{"compound": "KHgSb", "space_group": "P-6m2", "method": "r2SCAN+rVV10", "total magnetic moment per atom [Bohr magnetons per atom]": 0.00}
{"compound": "Ca2MgP2", "space_group": "P3m1", "method": "r2SCAN+rVV10", "total magnetic moment per atom [Bohr magnetons per atom]": 0.00}
{"compound": "LaCuOTe", "space_group": "P4/nmm", "method": "r2SCAN", "total magnetic moment per atom [Bohr magnetons per atom]": 0.00}
{"compound": "LiCuI2", "space_group": "I-42d", "method": "r2SCAN", "total magnetic moment per atom [Bohr magnetons per atom]": 0.00}
{"compound": "Na2Nb4O11", "space_group": "C2", "method": "r2SCAN", "total magnetic moment per atom [Bohr magnetons per atom]": 0.00}
{"compound": "HgCdGeSe4", "space_group": "I-4", "method": "r2SCAN+rVV10", "total magnetic moment per atom [Bohr magnetons per atom]": 0.00}
{"compound": "LiPdBi", "space_group": "F-43m", "method": "r2SCAN+rVV10", "total magnetic moment per atom [Bohr magnetons per atom]": 0.00}
{"compound": "Cs2UO4", "space_group": "I4/mmm", "method": "r2SCAN+rVV10", "total magnetic moment per atom [Bohr magnetons per atom]": 0.00}